Within r²SCAN, Heusler Au₂ZrIn in Fm3̄m (at the r2SCAN equilibrium geometry) is found to have a G/A (ballistic) across (001) of 0.492 ×10¹⁵ S/m², a G/A (ballistic) across (110) of 0.508 ×10¹⁵ S/m² and a G/A (ballistic) across (111) of 0.542 ×10¹⁵ S/m².
Nb₃Te₄ in P6₃/m (at the r2SCAN equilibrium geometry) was studied in LAK (remark: without dispersion, so weakly bound layers or chains may lie too far apart), where its G/A (ballistic) across (0001) equals 0.298 ×10¹⁵ S/m², its G/A (ballistic) across (101̄0) equals 0.0409 ×10¹⁵ S/m², its G/A (ballistic) across (112̄0) equals 0.0406 ×10¹⁵ S/m² and its G/A (ballistic) across (101̄1) equals 0.277 ×10¹⁵ S/m².
Within HSE06, CaPt₂ in P6₃/mmc (at the r2SCAN equilibrium geometry) is found to have a G/A (ballistic) across (0001) of 0.261 ×10¹⁵ S/m², a G/A (ballistic) across (101̄0) of 0.328 ×10¹⁵ S/m², a G/A (ballistic) across (112̄0) of 0.336 ×10¹⁵ S/m² and a G/A (ballistic) across (101̄1) of 0.320 ×10¹⁵ S/m².
HfMoGe in Pnma (r2SCAN-optimized geometry with lattice parameters b < a < c) was studied in r²SCAN + spin-orbit coupling, where its G/A (ballistic) across (111) equals 0.286 ×10¹⁵ S/m².
Within TASK, LaNi₂Si in R3̄m (remark: not checked against measurements) is found to have a G/A (ballistic) across (0001) of 0.327 ×10¹⁵ S/m², a G/A (ballistic) across (101̄0) of 0.723 ×10¹⁵ S/m², a G/A (ballistic) across (112̄0) of 0.709 ×10¹⁵ S/m², a G/A (ballistic) across (101̄1) of 0.719 ×10¹⁵ S/m² and a direction-averaged specific Sharvin conductance of 0.617 ×10¹⁵ S/m².
CoPdP in P4/nmm (r2SCAN structure) was studied in r²SCAN, where its G/A (ballistic) across (001) equals 0.224 ×10¹⁵ S/m², its G/A (ballistic) across (100) equals 0.234 ×10¹⁵ S/m², its G/A (ballistic) across (110) equals 0.224 ×10¹⁵ S/m², its G/A (ballistic) across (101) equals 0.235 ×10¹⁵ S/m² and its G/A (ballistic) across (111) equals 0.224 ×10¹⁵ S/m².
Within r²SCAN + spin-orbit coupling, half-Heusler MgPdSb in F4̄3m (at the r2SCAN equilibrium geometry) is found to have a G/A (ballistic) across (001) of 0.620 ×10¹⁵ S/m², a G/A (ballistic) across (110) of 0.619 ×10¹⁵ S/m² and a G/A (ballistic) across (111) of 0.656 ×10¹⁵ S/m².
Within PBEsol, BaNi₂Al₉ in P6/mmm (at the r2SCAN equilibrium geometry) is found to have a G/A (ballistic) across (0001) of 0.429 ×10¹⁵ S/m², a G/A (ballistic) across (101̄0) of 0.381 ×10¹⁵ S/m², a G/A (ballistic) across (112̄0) of 0.381 ×10¹⁵ S/m² and a G/A (ballistic) across (101̄1) of 0.423 ×10¹⁵ S/m².
Within TASK, D022 HfGa₃ in I4/mmm (remark: not checked against measurements) is found to have a G/A (ballistic) across (001) of 0.467 ×10¹⁵ S/m², a G/A (ballistic) across (100) of 0.527 ×10¹⁵ S/m², a G/A (ballistic) across (110) of 0.483 ×10¹⁵ S/m², a G/A (ballistic) across (101) of 0.526 ×10¹⁵ S/m², a G/A (ballistic) across (111) of 0.486 ×10¹⁵ S/m² and a direction-averaged specific Sharvin conductance of 0.501 ×10¹⁵ S/m².
Y2ReC2 in Pnma (r2SCAN structure, axes b < a < c) was studied in HSE06, where its G/A (ballistic) across (001) equals 0.195 ×10¹⁵ S/m², its G/A (ballistic) across (100) equals 0.331 ×10¹⁵ S/m², its G/A (ballistic) across (010) equals 0.251 ×10¹⁵ S/m², its G/A (ballistic) across (110) equals 0.313 ×10¹⁵ S/m², its G/A (ballistic) across (101) equals 0.291 ×10¹⁵ S/m² and its G/A (ballistic) across (011) equals 0.266 ×10¹⁵ S/m².
BaPtSi₃ in I4mm (at the r2SCAN equilibrium geometry) was studied in r²SCAN + spin-orbit coupling, where its G/A (ballistic) across (001) equals 0.336 ×10¹⁵ S/m², its G/A (ballistic) across (100) equals 0.460 ×10¹⁵ S/m², its G/A (ballistic) across (110) equals 0.449 ×10¹⁵ S/m², its G/A (ballistic) across (101) equals 0.448 ×10¹⁵ S/m² and its G/A (ballistic) across (111) equals 0.444 ×10¹⁵ S/m².
Rb₅Cd₂Tl₁₁ in Amm2 (after r2SCAN structural relaxation, unit cell with a < c < b) was studied in LAK, where its G/A (ballistic) across (001) equals 0.0326 ×10¹⁵ S/m², its G/A (ballistic) across (100) equals 0.221 ×10¹⁵ S/m², its G/A (ballistic) across (010) equals 0.0442 ×10¹⁵ S/m², its G/A (ballistic) across (110) equals 0.212 ×10¹⁵ S/m², its G/A (ballistic) across (101) equals 0.204 ×10¹⁵ S/m² and its G/A (ballistic) across (011) equals 0.0366 ×10¹⁵ S/m².
SrAu₂Ge₂ in I4/mmm (at the r2SCAN equilibrium geometry) was studied in HSE06, where its G/A (ballistic) across (001) equals 0.618 ×10¹⁵ S/m², its G/A (ballistic) across (100) equals 0.467 ×10¹⁵ S/m², its G/A (ballistic) across (110) equals 0.449 ×10¹⁵ S/m², its G/A (ballistic) across (101) equals 0.489 ×10¹⁵ S/m² and its G/A (ballistic) across (111) equals 0.467 ×10¹⁵ S/m².
Within HSE06, La₃TiBi₅ in P6₃/mcm (at the r2SCAN equilibrium geometry) (remark: without dispersion, so weakly bound layers or chains may lie too far apart) is found to have a G/A (ballistic) across (0001) of 0.293 ×10¹⁵ S/m², a G/A (ballistic) across (101̄0) of 0.144 ×10¹⁵ S/m², a G/A (ballistic) across (112̄0) of 0.145 ×10¹⁵ S/m² and a G/A (ballistic) across (101̄1) of 0.264 ×10¹⁵ S/m².
Within LAK, Nb₅Sb₄ in I4/m (at the r2SCAN equilibrium geometry) is found to have a G/A (ballistic) across (001) of 0.331 ×10¹⁵ S/m², a G/A (ballistic) across (100) of 0.278 ×10¹⁵ S/m², a G/A (ballistic) across (110) of 0.257 ×10¹⁵ S/m², a G/A (ballistic) across (101) of 0.326 ×10¹⁵ S/m² and a G/A (ballistic) across (111) of 0.322 ×10¹⁵ S/m².
Pd5SnP in P4/mmm (r2SCAN structure) was studied in PBEsol, where its G/A (ballistic) across (001) equals 0.530 ×10¹⁵ S/m², its G/A (ballistic) across (100) equals 0.464 ×10¹⁵ S/m², its G/A (ballistic) across (110) equals 0.523 ×10¹⁵ S/m², its G/A (ballistic) across (101) equals 0.496 ×10¹⁵ S/m² and its G/A (ballistic) across (111) equals 0.511 ×10¹⁵ S/m².
Within LAK, L12 Al3Zr in Pm-3m (remark: not checked against measurements) is found to have a G/A (ballistic) across (001) of 0.768 ×10¹⁵ S/m², a G/A (ballistic) across (110) of 0.765 ×10¹⁵ S/m², a G/A (ballistic) across (111) of 0.756 ×10¹⁵ S/m² and a direction-averaged specific Sharvin conductance of 0.767 ×10¹⁵ S/m².
CaAg₂ in Imma (r2SCAN-optimized geometry with lattice parameters a < b < c) was studied in r²SCAN + spin-orbit coupling, where its G/A (ballistic) across (111) equals 0.525 ×10¹⁵ S/m².
Within LAK, BaPd₄B in Pnma (r2SCAN-optimized geometry with lattice parameters b < a < c) is found to have a G/A (ballistic) across (001) of 0.150 ×10¹⁵ S/m², a G/A (ballistic) across (100) of 0.328 ×10¹⁵ S/m², a G/A (ballistic) across (010) of 0.232 ×10¹⁵ S/m², a G/A (ballistic) across (110) of 0.271 ×10¹⁵ S/m², a G/A (ballistic) across (101) of 0.299 ×10¹⁵ S/m² and a G/A (ballistic) across (011) of 0.222 ×10¹⁵ S/m².
YRe₂ in P6₃/mmc (at the r2SCAN equilibrium geometry) was studied in LAK, where its G/A (ballistic) across (0001) equals 0.586 ×10¹⁵ S/m², its G/A (ballistic) across (101̄0) equals 0.455 ×10¹⁵ S/m², its G/A (ballistic) across (112̄0) equals 0.470 ×10¹⁵ S/m² and its G/A (ballistic) across (101̄1) equals 0.528 ×10¹⁵ S/m².
Nb₂OsB₂ in P4/mnc (at the r2SCAN equilibrium geometry) was studied in PBEsol, where its G/A (ballistic) across (001) equals 0.422 ×10¹⁵ S/m², its G/A (ballistic) across (100) equals 0.428 ×10¹⁵ S/m², its G/A (ballistic) across (110) equals 0.424 ×10¹⁵ S/m², its G/A (ballistic) across (101) equals 0.439 ×10¹⁵ S/m² and its G/A (ballistic) across (111) equals 0.436 ×10¹⁵ S/m².
LaPt2B2C in I4/mmm (r2SCAN structure) was studied in LAK, where its G/A (ballistic) across (001) equals 0.615 ×10¹⁵ S/m², its G/A (ballistic) across (100) equals 0.526 ×10¹⁵ S/m², its G/A (ballistic) across (110) equals 0.547 ×10¹⁵ S/m², its G/A (ballistic) across (101) equals 0.547 ×10¹⁵ S/m² and its G/A (ballistic) across (111) equals 0.561 ×10¹⁵ S/m².
beta1-NiZn in P4/mmm was studied in LAK (remark: not checked against measurements), where its G/A (ballistic) across (001) equals 1.05 ×10¹⁵ S/m², its G/A (ballistic) across (100) equals 0.660 ×10¹⁵ S/m², its G/A (ballistic) across (110) equals 0.575 ×10¹⁵ S/m², its G/A (ballistic) across (101) equals 0.776 ×10¹⁵ S/m², its G/A (ballistic) across (111) equals 0.721 ×10¹⁵ S/m² and its direction-averaged specific Sharvin conductance equals 0.754 ×10¹⁵ S/m².
SrPdIn₂ in Cmcm (after r2SCAN structural relaxation, unit cell with a < c < b) was studied in r²SCAN, where its G/A (ballistic) across (001) equals 0.472 ×10¹⁵ S/m², its G/A (ballistic) across (100) equals 0.388 ×10¹⁵ S/m², its G/A (ballistic) across (010) equals 0.337 ×10¹⁵ S/m², its G/A (ballistic) across (110) equals 0.383 ×10¹⁵ S/m², its G/A (ballistic) across (101) equals 0.412 ×10¹⁵ S/m² and its G/A (ballistic) across (011) equals 0.447 ×10¹⁵ S/m².
B2 LuZn (at the r2SCAN equilibrium geometry) was studied in HSE06, where its G/A (ballistic) across (001) equals 0.621 ×10¹⁵ S/m², its G/A (ballistic) across (110) equals 0.700 ×10¹⁵ S/m² and its G/A (ballistic) across (111) equals 0.713 ×10¹⁵ S/m².
Within r²SCAN, Y2AlGe3 in Pnma (r2SCAN structure, axes b < a < c) is found to have a G/A (ballistic) across (001) of 0.179 ×10¹⁵ S/m², a G/A (ballistic) across (100) of 0.375 ×10¹⁵ S/m², a G/A (ballistic) across (010) of 0.190 ×10¹⁵ S/m², a G/A (ballistic) across (110) of 0.276 ×10¹⁵ S/m², a G/A (ballistic) across (101) of 0.358 ×10¹⁵ S/m² and a G/A (ballistic) across (011) of 0.188 ×10¹⁵ S/m².
PdAl2 in Fm-3m was studied in PBEsol (remark: not checked against measurements), where its G/A (ballistic) across (001) equals 0.969 ×10¹⁵ S/m², its G/A (ballistic) across (110) equals 0.928 ×10¹⁵ S/m², its G/A (ballistic) across (111) equals 0.981 ×10¹⁵ S/m² and its direction-averaged specific Sharvin conductance equals 0.960 ×10¹⁵ S/m².
Within r²SCAN, CaCdSn in P-62m (r2SCAN structure) is found to have a G/A (ballistic) across (0001) of 0.0457 ×10¹⁵ S/m², a G/A (ballistic) across (101̄0) of 0.0615 ×10¹⁵ S/m², a G/A (ballistic) across (112̄0) of 0.0624 ×10¹⁵ S/m² and a G/A (ballistic) across (101̄1) of 0.0552 ×10¹⁵ S/m².
hafnium diphosphide in Pnma (r2SCAN-optimized geometry with lattice parameters b < a < c) was studied in r²SCAN, where its G/A (ballistic) across (001) equals 0.0785 ×10¹⁵ S/m², its G/A (ballistic) across (100) equals 0.156 ×10¹⁵ S/m², its G/A (ballistic) across (010) equals 0.121 ×10¹⁵ S/m², its G/A (ballistic) across (110) equals 0.134 ×10¹⁵ S/m², its G/A (ballistic) across (101) equals 0.138 ×10¹⁵ S/m² and its G/A (ballistic) across (011) equals 0.118 ×10¹⁵ S/m².
Within LAK, Sr10Al4Si6O in Immm (r2SCAN structure, axes a < b < c) is found to have a G/A (ballistic) across (111) of 0.115 ×10¹⁵ S/m².
Within LAK, SrIrIn₂ in Cmcm (after r2SCAN structural relaxation, unit cell with a < c < b) is found to have a G/A (ballistic) across (111) of 0.483 ×10¹⁵ S/m².
FeB-type HfSi in Pnma (r2SCAN structure, axes b < c < a) was studied in r²SCAN, where its G/A (ballistic) across (111) equals 0.242 ×10¹⁵ S/m².